Simulation summary

We ran SevenNet-0+D3(BJ) (machine-learned potential) on As2GaIn4Sb3 in Cm, no. 8 and found that its average volume per atom is 30.9 Å³/atom.
We ran HSE06 on Mg2STe3Zn2 in Pmm2, no. 25 and found that its calculated energy gap is 2.05 eV.
When SnSi2GeO8 in P1 is calculated with r2SCAN+D3(BJ), the one-third of the trace of the high-frequency dielectric tensor is 2.589 and the direction-averaged n(0) is 1.609.
When ordered Sn0.1875Si0.1875Ge0.625 in Imm2, no. 44 is calculated with PBE, the calculated energy gap is 0.00 eV.
When WMoSe4 in Pmma is calculated with r2SCAN+rVV10 (remark: doubtful: it includes the strain energy of another functional's geometry), the formation energy per atom is -0.67 eV per atom.
When an atomically thin sheet of HfSSe in P3m1, no. 156 (5 layers) is calculated with PBE, the IP is 5.67 eV.
When YSeH in P-6m2 is calculated with HSE06, the calculated widest band gap in the vicinity of the Fermi level is 2.271 eV and the calculated energy gap between occupied and unoccupied states is 2.271 eV.
When CuYZn2 in Fm-3m, no. 225 is calculated with PW91, the mean density of states in a window of roughly ±0.4 eV centred on EF is 0.361 states/eV per atom and the maximum phonon frequency at Γ (simulation cell) is 235.5 cm-1.
When ScIn2AlN4 in Cm is calculated with r2SCAN+SOC (remark: doubtful), the directionally averaged hole effective mass (harmonic mean) is 1.185 m_0.
When a sheet of Si6As5P is calculated with PBEsol (remark: doubtful: the k-mesh, or the interpolation on it, may be too coarse), the a-axis length is 3.672 Å and the unit cell dimension b is 20.83 Å.
We ran PBEsol on GeSi3C3Sn in P3m1 and found that its mean density of states in a window of roughly ±0.4 eV centred on EF is 0.154 states/eV per atom.
We ran PBE on MoN2Ti3 (100) in Imm2, no. 44 (4.1 Å film) (remark: doubtful: it includes the strain energy of another functional's geometry) and found that its surface energy is 1.67 J/m2.
Measurements on undoped CaCl2 (Pnnm) find a band gap of 10.5 eV (single crystal, XPS and quantum yield). We ran PBE+D3(BJ) on the Se_Cl defect in orthorhombic CaCl2 in Pnnm, no. 58 (1 in 16) and found that its calculated widest band gap in the vicinity of the Fermi level is 3.604 eV and its calculated energy gap between occupied and unoccupied states is 0.675 eV.
We ran PET-OMAD-S (machine-learned potential) on CTi2Zr (11-20) in P63/mmc, no. 194 (6.1 Å film) and found that its surface energy is 2.39 J/m2.
When an atomically thin sheet of Bi2Sb2SeTe5 in Pm, no. 6 (1 layer) is calculated with HSE06@PBE, the calculated minimum vertical band gap is 1.355 eV.
When an atomically thin sheet of GaSbSe2Te in R3m, no. 160 (1 layer) is calculated with MACE-MPA-0 (machine-learned potential) (remark: doubtful: it includes the strain energy of another functional's geometry), the formation energy per atom is -0.28 eV per atom.